Ga4BAs5 [I-4m2] by r²SCAN (remark: without LO-TO splitting) -> highest phonon wavenumber at q = 0 (without LO–TO splitting) 576 cm^-1
Ag2HgPbS2Se2 [Fmm2] by r²SCAN -> atomic volume 27.2 Å3/atom
Ti4PtZn intermetallic [P4/mmm] by LAK -> formation enthalpy -0.47 eV/atom
Ge4SeTe3 [P4/mmm] by GGA-PBEsol -> shear modulus (VRH average) 41.13 GPa, Hill-averaged Young's modulus 99.47 GPa, c11 108.5 GPa, c12 60.13 GPa, c13 2.70 GPa, c33 164.8 GPa